First-principles data

RhSrBaGe (No. 160) was studied in PBEsol (remark: doubtful), where its average v_F equals 2.038 10⁵ m/s.